First-principles data

Formula; System; Method; Remark; Quadrupole coupling C_Q of ¹⁷O [MHz]
low-density a-InGaZnO4 model with ρ = 5.24 g·cm⁻³; "O atom (bonded to 3 In and 1 Zn; 2.54 Å from the defect) at an O vacancy (charge 0; the missing O was bonded to 2 In and 2 Zn; nearest metals In at 1.7 Å, Zn at 1.9 Å, In at 2.1 Å, Zn at 2.1 Å and Ga at 3.4 Å)"; HSE06 on r2SCAN geometries; "such values missed their lab check; a learned potential made the glass"; 2.37